Compound, Space group, Case, Theory, Result
Ba5Ge2Bi, #140, "neutral barium vacancy (VBa) (8-fold site), 32-atom cell, from the pure elements", PBEsol, formation energy 1.39 eV
SiO2, #72, "iridium dopant on a silicon site (IrSi) (site 1 of 2), 8.33% Ir", HSE06, lattice constant a 5.087 Å; lattice constant b 10.80 Å; lattice constant c 9.020 Å; mean distance from the doped site to its 4 nearest neighbours 1.893 Å; change in volume per atom 1.135 %
YFe4Ge2, -, "(100) film, about 7 Å thick, with Si for the outermost Ge", HSE06, magnetic moment 1.47 μB/atom
Ti2Pd2Ag, P4/mbm, "(100) surface, 14.8 Å film", PBEsol, density of states within about 0.2 eV of the Fermi level 1.139 states/eV per atom